Calculated properties

1. MgGeSe2 (P-3m1): SCAN me* 0.17 m₀
2. ordered PbS0.5Se0.25Te0.25 (Cm): MS0 (remark: doubtful) me* 0.14 m₀
3. ordered Hg0.5Zn0.5S (Cm): PBEsol me* 0.07 m₀
4. ordered Hg0.5Mg0.5S0.25Te0.5Se0.25 (Amm2): vdW-DF-cx me* 0.08 m₀
5. ScGa2AlN4 (I-4): LDA me* 0.41 m₀
6. Hg1 K2 Se1 (Fm-3m): PBEsol me* 0.36 m₀
7. As1 Ba2 O6 Ta1 (Fm-3m): r²SCAN+rVV10 me* 0.70 m₀
8. Ag1 O2 Sb1 (Pnma): BLYP me* 0.86 m₀
9. Al1 Ga1 S3 (R32): PBEsol me* 0.45 m₀
10. KMg4Sb3 (P4/mmm): MS0 me* 0.40 m₀
11. As1 F4 O4 Sb3 (P1): LDA (remark: doubtful) me* 0.80 m₀
12. Bi1 K2 Li1 (Cmcm): SCAN me* 0.13 m₀
13. Ag1 Ca1 O4 Sb1 (I-4): r2SCAN me* 0.49 m₀
14. As1 Be1 Cs1 (P4/nmm): r²SCAN+rVV10 me* 0.45 m₀
15. Be2 Cd2 Hg1 Se5 (R3m): r2SCAN me* 0.12 m₀
16. calcium gallate (Fd-3m): PBEsol me* 0.30 m₀
17. FrCsRb2Pt2H4 (Amm2): PBEsol me* 0.41 m₀
18. Cl6 Cs2 Pb1 Zn1 (Fm-3m): PBEsol+D3(BJ) me* 0.33 m₀
19. Ga2 Mg1 Se2 Te2 (C2): HSE06 me* 0.20 m₀
20. BaMg2SbBi (P3m1): r2SCAN me* 0.34 m₀
21. S2 Sb6 Se1 Zn3 (Cm): HSE06+D3(BJ) me* 0.23 m₀
22. Ca1 Ge1 S4 Zn1 (I-4): r2SCAN me* 0.52 m₀
23. Hg1 Pb2 Se2 Te1 (P-3m1): r²SCAN-L (remark: doubtful: the gap is so narrow that the bands may be inverted) me* 0.19 m₀
24. Ba1 O3 Zn2 (Immm): PBEsol+D3 me* 0.29 m₀